DFT results

Compound	Space group	Case	Theory	Remark	Effective mass of electrons [m_0]
NbFeAs	F-43m	-	DFT-LDA	-	0.28
Ba₂BeN₂	I4/mmm	-	GGA-PBEsol	doubtful	0.45
rocksalt sodium bromide	Fm-3m	-	DFT-LDA	-	0.30
B2PSb	P-4m2	at 6 GPa	GGA-PBEsol	-	0.30
Li₂PdO₂	Immm	-0.75% uniaxial strain along [010]	LAK	-	0.95
ordered K₀.₂₅Li₀.₇₅I	Pm-3m	-	GGA-PBEsol	-	0.31
rocksalt common salt	-	-	GGA-PBEsol	-	0.39
BeZn₂S₃	P3m1	+3% biaxial strain in the (10-10) plane, other dimensions held	GLLB-SC	-	0.24